{"formula": "BaPtBiO6", "sg": "P312", "case": "neutral Pt self-interstitial, 27-atom cell", "xc": "r²SCAN", "density of states within about 0.4 eV of the Fermi level [states/eV per atom]": 0.280}
{"formula": "Y2Ni2Cu3", "sg": "C2/m", "case": "neutral Cu-on-Ni antisite, 28-atom cell", "xc": "HSE06", "density of states within about 0.4 eV of the Fermi level [states/eV per atom]": 0.423}
{"formula": "AgInZrTe3 (010)", "sg": "P21/m", "case": "8.2 Å film", "xc": "HSE06", "remark": "doubtful: it includes the strain energy of another functional's geometry", "surface energy [J/m2]": 0.3}
{"formula": "luzonite Cu3AsS4", "case": "Fe dopant on a Cu site (site 1 of 2), 1 in 12", "xc": "PBEsol", "substitution energy [eV]": 0.1}
{"formula": "PtNi2B", "sg": "Cmcm", "xc": "PBEsol", "density of states within about 0.4 eV of the Fermi level [states/eV per atom]": 0.713}
{"formula": "FeGaGe (010)", "sg": "Fddd", "case": "8.5 Å film", "xc": "r²SCAN", "work function [eV]": 4.2}
{"formula": "VMo2NbSe8", "sg": "P-6m2", "case": "neutral interstitial H, 36-atom cell", "xc": "HSE06", "density of states within about 0.4 eV of the Fermi level [states/eV per atom]": 0.201, "spin polarisation near the Fermi level [%]": 9.38, "net spin moment of the cell [μB]": 1.998, "largest spin moment on one atom [μB]": 0.854}
{"formula": "PbCdSnS3 (11-20)", "sg": "P3m1", "case": "8.1 Å film", "xc": "PBEsol", "ionization energy [eV]": 4.7}
{"formula": "ordered W0.25Mo0.75SeTe", "sg": "Cm", "xc": "HSE06+D3", "volume [Å³/atom]": 22}
{"formula": "YAuSi", "sg": "P63mc", "case": "(11-20) surface, 4.3 Å film", "xc": "optB88-vdW", "surface energy [J/m2]": 1.5}
{"formula": "LaO", "sg": "I-43m", "case": "(001) surface, 11.1 Å film", "xc": "r²SCAN", "density of states within about 0.2 eV of the Fermi level [states/eV per atom]": 0.493}
{"formula": "Co3CuS8", "sg": "R-3", "case": "Te dopant on a S site (next to 3 Co and 1 S), 1 in 16", "xc": "r²SCAN", "lattice constant a [Å]": 7.965, "lattice constant c [Å]": 9.612, "mean distance from the doped site to its 4 nearest neighbours [Å]": 2.452, "change in volume per atom [%]": 3.263}